DFT results

Task: estimate the r2SCAN+SOC result for CuLa$_2$Si (space group Amm2, No. 38).
Answer: theoretical band-gap energy 0.00 eV

Task: estimate the DFT-PBEsol result for InLaZn$_2$Si (space group I4mm, No. 107).
Answer: volume 20.1 Å³ per atom

Task: estimate the DFT-PBEsol result for Pt$_{10}$RhIr (space group I4/mmm, No. 139) ((001) in-plane biaxial strain of +3%).
Answer: volume 15.1 Å³ per atom

Task: estimate the PET-OMat-S (machine-learned potential) result for TiSi$_3$C$_4$ (space group P3m1, No. 156) (under uniaxial strain of +2.4% in the [1-100] direction).
Answer: volume 11.4 Å³ per atom

Q: What does WC give for YKS$_2$ (space group R-3m, No. 166) ((11-20) in-plane biaxial strain of -1%) (remark: without LO-TO splitting)?
A: The highest-frequency Γ mode without LO–TO splitting is 276 cm^-1.

Q: What does DFT (r2SCAN) give for Ga2O3 (space group R3m)?
A: The theoretical band-gap energy is 2.62 eV.
When Ga2O3 (C2/m) is measured, the band gap is 4.8 eV (approximate).

Task: estimate the DFT-PBEsol result for SrIn2SnO6 (space group R-3).
Answer: bulk elastic modulus 93 GPa

Q: What does BEEF-vdW give for GaIn$_5$AsPSb$_4$ (space group Cm, No. 8) (under uniaxial strain of +1% in the [100] direction)?
A: The volume is 33.2 Å³ per atom.

Task: estimate the DFT-PBEsol result for LaAuS2 (space group R-3m) (remark: without LO-TO splitting).
Answer: highest-frequency Γ mode without LO–TO splitting 389 cm^-1

Q: What does DFT-PBEsol give for ZrNbCGe (space group P-6m2, No. 187)?
A: The bulk elastic modulus is 182 GPa.

Q: What does DFT-PBEsol give for CaS3 (space group Aea2)?
A: The volume is 21.3 Å³ per atom.

Q: What does DFT-PBEsol give for In$_4$B$_2$N$_4$AsP (space group Cm, No. 8) (remark: without LO-TO splitting)?
A: The highest-frequency Γ mode without LO–TO splitting is 918 cm^-1.

Task: estimate the optB88-vdW result for PdPtTa$_2$ (space group Cmmm, No. 65) (remark: doubtful: it includes the strain energy of another functional's geometry).
Answer: ΔE$_f$ -0.47 eV per atom

Q: What does DFT (r2SCAN) give for BaSnZnSb2 (space group Cmc21) (at 1 GPa)?
A: The longest Sn bond length in the first coordination shell is 2.986 angstrom and the change in cell volume is -2.746 %.

Q: What does MACE-MPA-0 (machine-learned potential) give for AgCuGa4 (space group P4/mmm) (remark: without LO-TO splitting)?
A: The highest-frequency Γ mode without LO–TO splitting is 182 cm^-1.

Task: estimate the DFT-PBEsol result for AgLaBaS$_2$Se (space group Cmcm, No. 63).
Answer: wavenumber of the lowest-lying optical phonon at the Brillouin zone centre (negative if imaginary) 35.23 cm^-1, ε$_∞$ (isotropic average) 6.661 and direction-averaged n(0) 2.581

Q: What does rev-vdW-DF2 give for RuRh2Pt (space group P4/mmm)?
A: The volume is 14.1 Å³ per atom.

Task: estimate the HSE06+D3 result for MgCaAsCl (space group R-3m, No. 166) (external pressure of 3 GPa).
Answer: change in cell volume -8.603 %

Task: estimate the DFT (r2SCAN) result for AlAuNb (space group I4mm, No. 107).
Answer: volume 16.6 Å³ per atom

Q: What does SG4 give for Ru$_3$NiNb$_8$ (space group C2/m, No. 12)?
A: The D(E) averaged from about 0.4 eV below to about 0.4 eV above E$_F$ is 0.978 states/eV per atom.

Task: estimate the SOGGA result for TiSrF$_6$ (space group R-3m, No. 166) ((0001) in-plane biaxial strain of -2.25%).
Answer: wavenumber of the lowest-lying optical phonon at the Brillouin zone centre (negative if imaginary) -66.95 cm^-1, ε$_∞$ (isotropic average) 2.736, direction-averaged n(0) 1.654 and birefringence Δn (n$_e$ − n$_o$) 0.040

Task: estimate the mBEEF result for LaInS2 (space group Amm2).
Answer: theoretical minimum vertical band gap 0.704 eV

Q: What does DD-r2SCANH give for GeBiTe$_2$Se (space group C2, No. 5) ((001) in-plane biaxial strain of +0.5%)?
A: The theoretical minimum vertical band gap is 0.795 eV.

Task: estimate the r2SCAN-L result for SrMg$_3$ (space group Fm-3m, No. 225).
Answer: volume 27.6 Å³ per atom

Task: estimate the DFT (r2SCAN) result for KNa2SbSeS3 (space group Cm).
Answer: ε$_s$ 9.2

Task: estimate the DFT (LDA) result for AlGaIr$_2$ (space group P4/mmm, No. 123) (keeping the Co$_2$GaAl lattice).
Answer: D(E) averaged from about 0.2 eV below to about 0.2 eV above E$_F$ 0.233 states/eV per atom and Fermi-surface average of v$_F$ 4.360 10⁵ m/s

Q: What does PET-OMat-S (machine-learned potential) give for KNaIn2Si2 (space group P4mm)?
A: The wavenumber of the lowest-lying optical phonon at the Brillouin zone centre (negative if imaginary) is 76.97 cm^-1.

Task: estimate the PET-MAD-S 1.6 (machine-learned potential) result for MgZn3Se2STe (space group Pm).
Answer: bulk elastic modulus 56 GPa

Task: estimate the HISS result for HgCdTe$_2$ (space group Pmm2, No. 25).
Answer: theoretical minimum vertical band gap 1.004 eV

Q: What does DFT (LDA) give for Cu$_6$Ag$_2$PtIr (space group Pm, No. 6)?
A: The ΔE$_f$ is 0.08 eV per atom.

Task: estimate the BEEF-vdW result for SrPbCu2P2 (space group P-3m1).
Answer: volume 21.0 Å³ per atom

Task: estimate the DFT (LDA) result for Au$_3$Na$_2$KAs$_2$ (space group R-3m, No. 166).
Answer: theoretical band-gap energy 0.23 eV